Computed values

* CuCd2GaTe4 (I-4), (102) face: r²SCAN γ_surf 0.3 J/m2
* Ti2Ni3Zn (P-3m1), (11-20) face, NSP calculation: PBEsol γ_surf 1.9 J/m2
* CoTeO3 (Pnma), (110) face: r²SCAN γ_surf 0.5 J/m2
* C2F6 (C2/m), (011) surface: r2SCAN+D4 γ_surf 0.1 J/m2
* TiVP (Pnma), (112) face: r2SCAN+rVV10 γ_surf 2.6 J/m2
* ordered Sr0.5Ca0.5O (P4/mmm), (110) face: r²SCAN γ_surf 0.6 J/m2
* Zn3Te2S (P3m1), (11-20) face: r2SCAN+rVV10 γ_surf 0.4 J/m2
* Ta3Al2Si4 (Fddd), (131) surface: r²SCAN γ_surf 1.9 J/m2
* Cr5Ga (P-3m1), (01-12) face: r²SCAN γ_surf 2.2 J/m2
* MgAlH5 (C2221), (021) face: r²SCAN γ_surf 0.6 J/m2
* Ti4AlN2 (Cmcm), (130) surface: r²SCAN γ_surf 1.9 J/m2
* Ag3Ni4ScO12 (Im-3), (110) face: r²SCAN γ_surf 1.1 J/m2